| crystal | space group | case | theory | remark | result |
|---|---|---|---|---|---|
| intermetallic RhCo(11-20) | P-6m2, No. 187 | t_film = 5.2 Å | DFT (PBEsol) | - | mean distance to the nearest neighbour 2.435 Å; distance between the film's outermost nuclei 3.947 Å; shortest distance between two atoms 2.387 Å |
| trigonal Te | P3121 | (0001) surface, 13.9 Å film | DFT-LDA | doubtful | mean distance to the nearest neighbour 2.826 Å; distance between the film's outermost nuclei 11.21 Å; shortest distance between two atoms 2.761 Å |
| CrFeB2 (chromium iron boride) | Pmc2_1, No. 26 | (010) surface plane, t_film = 8.1 Å | DFT (PBEsol) | - | mean distance to the nearest neighbour 1.918 Å; distance between the film's outermost nuclei 6.993 Å; shortest distance between two atoms 1.681 Å |
| CdGePAs(11-20) | R3m, No. 160 | t_film = 8.1 Å | DFT (PBEsol) | - | mean distance to the nearest neighbour 2.407 Å; distance between the film's outermost nuclei 7.415 Å; shortest distance between two atoms 2.335 Å |
| TaVC2 (tantalum vanadium carbide) | P4/mmm, No. 123 | (110) surface plane, t_film = 10.9 Å | DFT (PBE) | - | mean distance to the nearest neighbour 2.103 Å; distance between the film's outermost nuclei 8.812 Å; shortest distance between two atoms 1.978 Å |
| W2ReS6 (tungsten rhenium sulfide) | Cm, No. 8 | nanosheet, 2 monolayers | PBE+D3(BJ) | - | mean distance to the nearest neighbour 2.402 Å; height between the outermost atoms 9.239 Å; mean spacing of the layers 6.049 Å |
| MoN | P63/mmc | (10-10) surface, 12.4 Å film | DFT (PBE) | - | mean distance to the nearest neighbour 2.134 Å; distance between the film's outermost nuclei 11.32 Å; shortest distance between two atoms 2.100 Å |
| rutile-type RuO2(100) | - | t_film = 6.7 Å | DFT (PBEsol) | - | mean distance to the nearest neighbour 1.907 Å; distance between the film's outermost nuclei 6.364 Å; shortest distance between two atoms 1.893 Å |
| YSc3InN5 | Imm2 | (010) surface, 9.2 Å film | DFT (PBEsol) | - | mean distance to the nearest neighbour 2.227 Å; distance between the film's outermost nuclei 7.118 Å; shortest distance between two atoms 2.162 Å |
| HfTi2N3 | P-3m1 | (10-10) surface, 7.9 Å film | DFT (PBEsol) | - | mean distance to the nearest neighbour 2.018 Å; distance between the film's outermost nuclei 6.760 Å; shortest distance between two atoms 1.939 Å |
| ordered GeTe0.5Se0.5 | Pmc2_1, No. 26 | nanosheet, 4 monolayers | rev-vdW-DF2 | - | mean distance to the nearest neighbour 2.633 Å; height between the outermost atoms 20.11 Å; mean spacing of the layers 5.788 Å |
| intermetallic Fe3Ni(010) | Cmmm, No. 65 | t_film = 7.8 Å | DFT (PBEsol) | - | mean distance to the nearest neighbour 2.404 Å; distance between the film's outermost nuclei 5.891 Å; shortest distance between two atoms 2.376 Å |
| BP | - | (110) film, about 11 Å thick, with As for the outermost P | DFT (PBE) | - | mean distance to the nearest neighbour 1.947 Å; height between the outermost atoms 10.27 Å; distance from a replaced site to the nearest atom of the rest of the film 2.001 Å |
| Ti2SiGe | C2/m | (010) surface, 5.4 Å film | r2SCAN meta-GGA | - | mean distance to the nearest neighbour 2.627 Å; distance between the film's outermost nuclei 3.976 Å; shortest distance between two atoms 2.587 Å |
| NiPdSi (nickel palladium silicide) | F-43m, No. 216 | (110) surface plane, t_film = 3.9 Å | DFT (PBE) | - | mean distance to the nearest neighbour 2.350 Å; distance between the film's outermost nuclei 2.067 Å; shortest distance between two atoms 2.322 Å |
| WMoC2S2 | Cm | (010) surface, 3.7 Å film | DFT-LDA | - | mean distance to the nearest neighbour 1.877 Å; distance between the film's outermost nuclei 4.055 Å; shortest distance between two atoms 1.376 Å |
| intermetallic YHg(110) | Pm-3m, No. 221 | t_film = 10.4 Å | r2SCAN meta-GGA | - | mean distance to the nearest neighbour 3.172 Å; distance between the film's outermost nuclei 7.829 Å; shortest distance between two atoms 3.164 Å |
| ZrMo2N3 (zirconium molybdenum nitride) | Cmc2_1, No. 36 | (010) surface plane, t_film = 15.0 Å | r2SCAN meta-GGA | - | mean distance to the nearest neighbour 2.154 Å; distance between the film's outermost nuclei 13.76 Å; shortest distance between two atoms 2.097 Å |
| Pd2Co3NiO6 | C2/m | (100) surface, 21.4 Å film | DFT (PBE) | - | mean distance to the nearest neighbour 1.896 Å; distance between the film's outermost nuclei 20.00 Å; shortest distance between two atoms 1.839 Å |
| CdSb (cadmium antimonide) | Pbca, No. 61 | (010) surface plane, t_film = 8.4 Å | DFT (PBE) | - | mean distance to the nearest neighbour 2.823 Å; distance between the film's outermost nuclei 6.050 Å; shortest distance between two atoms 2.802 Å |
| GaInSbAs(11-20) | R3m, No. 160 | t_film = 8.6 Å | DFT (PBEsol) | - | mean distance to the nearest neighbour 2.544 Å; distance between the film's outermost nuclei 7.114 Å; shortest distance between two atoms 2.436 Å |
| Zr2CSn MAX phase(11-20) | - | t_film = 6.7 Å | DFT (PBEsol) | - | mean distance to the nearest neighbour 2.381 Å; distance between the film's outermost nuclei 4.955 Å; shortest distance between two atoms 2.142 Å |
| D019 SnMg3(0001) | - | t_film = 15.6 Å | DFT (PBEsol) | - | mean distance to the nearest neighbour 3.107 Å; distance between the film's outermost nuclei 12.96 Å; shortest distance between two atoms 3.088 Å |
| ZrTiSi2 | Pmn21 | (100) surface, 3.7 Å film | DFT (PBEsol) | - | mean distance to the nearest neighbour 2.506 Å; distance between the film's outermost nuclei 2.094 Å; shortest distance between two atoms 2.395 Å |
| NaLiNb2Br12 (sodium lithium niobium bromide) | Pc, No. 7 | nanosheet, thickness 1 layer | PBE+D3(BJ) | - | mean distance to the nearest neighbour 2.552 Å; height between the outermost atoms 9.792 Å; lattice constant a 6.541 Å; lattice constant b 7.088 Å |
| SrIn2Al2 | Imm2 | (100) surface, 7.1 Å film | DFT (PBE) | - | mean distance to the nearest neighbour 2.916 Å; distance between the film's outermost nuclei 5.418 Å; shortest distance between two atoms 2.708 Å |
| Sn2Ge2Se3Te | Pm, No. 6 | nanosheet, 2 monolayers | rev-vdW-DF2 | - | mean distance to the nearest neighbour 2.710 Å; height between the outermost atoms 20.64 Å; mean spacing of the layers 11.84 Å |
| hcp Zn(10-10) | P6_3/mmc, No. 194 | t_film = 9.1 Å | DFT (PBE) | - | mean distance to the nearest neighbour 2.626 Å; distance between the film's outermost nuclei 7.274 Å; shortest distance between two atoms 2.626 Å |
| WN (tungsten nitride) | P6_3mc, No. 186 | (10-10) surface plane, t_film = 7.6 Å | DFT (PBE) | - | mean distance to the nearest neighbour 1.986 Å; distance between the film's outermost nuclei 5.986 Å; shortest distance between two atoms 1.930 Å |
| intermetallic AuCuIn8(010) | C222, No. 21 | t_film = 11.9 Å | DFT (PBE) | - | mean distance to the nearest neighbour 2.802 Å; distance between the film's outermost nuclei 9.018 Å; shortest distance between two atoms 2.785 Å |
| WZ InAs(11-20) | - | t_film = 6.6 Å | DFT (PBE) | - | mean distance to the nearest neighbour 2.656 Å; distance between the film's outermost nuclei 4.834 Å; shortest distance between two atoms 2.633 Å |
| TaIrSi2 (tantalum iridium silicide) | Pmn2_1, No. 31 | (010) surface plane, t_film = 11.2 Å | DFT (PBE) | - | mean distance to the nearest neighbour 2.503 Å; distance between the film's outermost nuclei 9.955 Å; shortest distance between two atoms 2.418 Å |